Computed values

Formula & Space group & Case & Method & Result \\
\hline
PbO & - & freestanding sheet, biaxial strain ε$_{∥}$ = +1.5% & PBEsol & avg. NN distance r$_{NN}$ 2.332 angstrom; thickness between the outermost atoms 2.349 angstrom; shortest O nearest-neighbour distance 2.332 angstrom; largest O–ligand distance in the first coordination shell 2.332 angstrom \\
ZrSSe & P3m1, trigonal & - & rev-vdW-DF2 & theoretical smallest valence-to-conduction band gap at the same k-point 1.194 eV \\